DFT results

## Sr₃Zr₂RuO₉ (P-3m1)
DFT (PBEsol) results
B0: 174 GPa

## ordered Hg₀.₅Zn₀.₅S₀.₇₅Se₀.₂₅ (P3m1)
Stillinger-Weber (force field) results
B0: 76 GPa

## CoAu₃ (Pm-3m)
PET-OMat-S (machine-learned potential) results
remark: not the ground state
B0: 133 GPa

## FeMoSi2 (P21)
PET-OMat-S (machine-learned potential) results
B0: 191 GPa

## BaCdO₂ (P4/mmm)
DFT (PBE) results
B0: 80 GPa

## Li6La2C2SeS (Cm)
PET-MAD-S 1.6+D3(BJ) (machine-learned potential) results
B0: 65 GPa

## Cd₂AsCl (R3m)
PET-MAD-S 1.6 (machine-learned potential) results
B0: 34 GPa

## Zr₃CN₂ (P6₃22)
MACE-MPA-0 (machine-learned potential) results
B0: 219 GPa

## ordered In₀.₂Al₀.₈P₀.₆As₀.₄ (Imm2)
MACE-MPA-0 (machine-learned potential) results
B0: 85 GPa

## ordered Ga₀.₂Al₀.₈P (I-4)
SevenNet-0 (machine-learned potential) results
B0: 82 GPa

## ordered In₀.₅Al₀.₅N (Pmn2₁)
PET-OMAD-S (machine-learned potential) results
B0: 160 GPa

## VMo₂GeSi₅ (Cm)
SevenNet-0 (machine-learned potential) results
B0: 188 GPa

## Nb₃Bi (Pm-3n)
DFT (PBE) results
B0: 158 GPa

## ordered In₂S₂Te₀.₅Se₀.₅ (P1)
PET-OMat-S (machine-learned potential) results
B0: 58 GPa

## Pt₄O₄Se₃S (P3m1)
rVV10 results
B0: 84 GPa

## Zn₂PI (R3m)
PBE+D3(BJ) results
B0: 35 GPa

## Sc₂GeSiO₇ (Cm)
SevenNet-0+D3(BJ) (machine-learned potential) results
B0: 140 GPa

## Al2B2P3N (Fmm2)
DFT (PBEsol) results
B0: 138 GPa

## FeCoNi₂ (Pmmm)
EAM (force field) results
B0: 162 GPa

## BiSbI6 (R3)
PET-MAD-S 1.6+D3(BJ) (machine-learned potential) results
B0: 11 GPa

## Li3Al2GaO6 (C2/m)
MACE-MPA-0 (machine-learned potential) results
B0: 183 GPa

## PtCu₂Al₂ (C2/m)
PET-OMat-S (machine-learned potential) results
B0: 147 GPa

## spinel Sc₂ZnS₄
DFT (PBEsol) results
B0: 83 GPa

## ScInAl₂O₆ (R3)
SevenNet-0 (machine-learned potential) results
B0: 171 GPa

## InGaS2 (R3m)
PET-OMAD-S+D3(BJ) (machine-learned potential) results
B0: 40 GPa

## ZnIn₂ (I4/mcm)
DFT (PBE) results
B0: 41 GPa

## BiSb₃Se₄Te₂ (Pm)
SevenNet-l3i5+D3(BJ) (machine-learned potential) results
B0: 37 GPa

## GeSnSiN4 (Cm)
PET-OMat-S (machine-learned potential) results
B0: 198 GPa

## Mg₂SnZn₉O₁₂ (P31m)
MACE-MPA-0 (machine-learned potential) results
B0: 113 GPa

## Cd6Se3TeS2 (Cm)
Stillinger-Weber (force field) results
B0: 54 GPa

## CoAu3Cu2Sn6 (P-3m1)
DFT (PBEsol) results
B0: 99 GPa

## MoRuN2 (P63/mmc)
PET-OMAD-S (machine-learned potential) results
B0: 321 GPa